GeSSe (P1, No. 1) by PBEsol → theoretical density 4.048 g cm⁻³, average nearest-neighbor distance 2.285 Å, length of lattice vector a 6.108 Å, b 6.196 Å, cell parameter along the c axis 8.047 Å [expt.: GeSSe (α): density = 4 g/cm³]
Mg2SnSiSb4 (I-4) by PBEsol → theoretical density 4.415 g cm⁻³, average nearest-neighbor distance 2.668 Å, length of lattice vector a 6.453 Å, cell parameter along the c axis 12.33 Å, avg. 1NN shell distance (Sb site) 2.579 Å
B4 MgO by PBEsol → theoretical density 2.824 g cm⁻³, average nearest-neighbor distance 1.975 Å, length of lattice vector a 3.302 Å, cell parameter along the c axis 5.019 Å, ⟨d⟩ from the Mg site to its 4 NNs 1.980 Å [expt.: MgO (periclase, Fm-3m): density = 3.58 g/cm³ (298 K)]
Cu-Co-Ni compound Cu2Co3Ni3 (P-4m2, No. 115) by PBEsol → theoretical density 9.372 g cm⁻³, average nearest-neighbor distance 2.460 Å, length of lattice vector a 3.490 Å, cell parameter along the c axis 6.984 Å, ⟨d⟩ from the Cu site to its 12 NNs 2.468 Å